Calculated properties

At the r2SCAN on HSE06 geometries level, the scandium-magnesium pair (Sc_Hf–Mg_Hf) in baddeleyite-type hafnium oxide (charge 0, spin 1/2, about C1 symmetry) shows an integrated spin density summed over all Hf sites of -0.01 electrons, an integrated spin density summed over all Mg sites of 0.00 electrons, an integrated spin density summed over all O sites of 1.02 electrons and an integrated spin density summed over all Sc sites of -0.01 electrons.